Simulation summary

Calculations on an O atom (neighbours Ga at 1.85 Å (which has 4 O), Ga at 1.86 Å (4 O), Zn at 2.00 Å (4 O); 2.83 Å from the defect) at an O vacancy (charge +2; the missing O was bonded to 1 In and 2 Ga; nearest metals In at 2.1 Å, Ga at 2.6 Å, Ga at 2.7 Å, Ga at 2.8 Å and Zn at 3.0 Å) in amorphous InGaZnO4 with r2SCAN (remark: not checked against measurements; a learned potential made the glass; includes a lasting rearrangement of the glass; without the cell's charged background, about 0.2 eV higher per unit of positive charge; with the core hole its sign may differ) yield an initial-state O 1s binding-energy shift (relative to its element's mean in the defect-free film) of 0.23 eV and an initial-state O 1s binding-energy shift (relative to the same atom without the defect) of -0.67 eV.